{"formula": "B at the Au Σ11 (113) symmetric tilt GB with [1-10] tilt axis (fcc)", "case": "Γ = 1/0.71 atoms/nm²", "xc": "DFT (PBEsol)", "remark": "the same calculation in r2SCAN missed its lab check", "segregation energy at the most stable site, relative to an interstitial site in bulk Au (negative = favorable segregation) [eV]": -0.55}